In2Ga2Sb3As (Pm) was studied in r2SCAN, where its volume equals 30 Å³ per atom.
BaGa<sub>2</sub>GeO<sub>6</sub> (R3, #146) (R3 order with 33% unlike pairs) was studied in HSE06, where its volume equals 14 Å³ per atom.
Zr2PtCo (P21/m) was studied in MACE-MPA-0 (machine-learned potential), where its volume equals 18 Å³ per atom.
Within PBEsol, Sc<sub>2</sub>SiSe (R-3m, #166) is found to have a volume of 20 Å³ per atom.
the Ta-W compound Ta<sub>5</sub>W<sub>2</sub> (C2/m, #12) (-1.5% biaxial strain in the (001) plane) was studied in r2SCAN, where its volume equals 17 Å³ per atom.
C<sub>16</sub>H<sub>10</sub>ZnN<sub>4</sub>O<sub>2</sub> (P-1, #2) was studied in rVV10, where its volume equals 10 Å³ per atom.
Within mBEEF, scandium indium telluride (Sc<sub>2</sub>InTe) (R3m, #160) is found to have a volume of 26 Å³ per atom.
strontium palladium lithium arsenide (Sr<sub>2</sub>PdLiAs<sub>2</sub>) (Amm2, #38) was studied in PBEsol, where its volume equals 23 Å³ per atom.
Ca2Rh (Pnma) was studied in HSE06, where its volume equals 25 Å³ per atom.
Within AM05, strontium iron molybdenum selenide (Sr<sub>2</sub>FeMoSe<sub>6</sub>) (Fm-3m, #225) is found to have a volume of 24 Å³ per atom.
ScIn2Te4 (R-3m) was studied in r2SCAN+D3(BJ), where its volume equals 34 Å³ per atom.
Hg<sub>2</sub>Be<sub>3</sub>S<sub>4</sub>Se (I-4m2, #119) was studied in PET-MAD-S 1.6 (machine-learned potential), where its volume equals 19 Å³ per atom.
Ta3Pd (Pm-3n) was studied in EAM (force field), where its volume equals 18 Å³ per atom.
Within LDA, AgInOS (P21/c) is found to have a volume of 19 Å³ per atom.
Within PBEsol, InGa5Al2As8 (C2) (at 3 GPa) is found to have a volume of 22 Å³ per atom.
ordered SrZnGe<sub>0.5</sub>Sn<sub>0.5</sub> (P-6m2, #187) was studied in PET-OMat-S (machine-learned potential), where its volume equals 27 Å³ per atom.